| Crystal | Symmetry | System | Method | Remark | Result |
|---|---|---|---|---|---|
| ordered AlP0.4As0.2Sb0.4 | P1, no. 1 | - | DFT (r2SCAN) | - | direction-averaged hole mass mh (harmonic mean) 0.351 m_0; ΔE vs. Imm2 order -9.893 meV atom⁻¹ |
| KGaPbS4 | I-4 | on the lattice of KGaSnS4 | vdW-DF-cx | - | direction-averaged hole mass mh (harmonic mean) 1.446 m_0 |
| C6FCl2N3O6 | C2, no. 5 | at 1.5 gigapascals | rVV10 | - | direction-averaged hole mass mh (harmonic mean) 3.875 m_0 |
| Kr (krypton) | Fm-3m, no. 225 | at 4.5 gigapascals | r2SCAN+D3(BJ) | doubtful | direction-averaged hole mass mh (harmonic mean) 1.111 m_0 |